Computed values

| Compound | Space group | System | Theory | Remark | Surface energy σ [J m⁻²] | measured |
|---|---|---|---|---|---|---|
| (001)-oriented rock-salt ZnO surface | - | d_slab = 14.9 Å | vdW-DF-cx | - | 1.19 | - |
| WMo | P21/m | (001) surface, 10.4 Å film | EAM (force field) | - | 2.49 | - |
| ThS | Fm-3m | (110) surface, 4.0 Å film | r2SCAN+SOC | doubtful: it includes the strain energy of another functional's geometry | 1.33 | - |
| 4H-Ag | P63/mmc | (0001) surface, 11.8 Å film | DFT-LDA | - | 1.14 | Ag (Fm-3m): mean surface energy 1.14 J/m² (crystal-vapour) |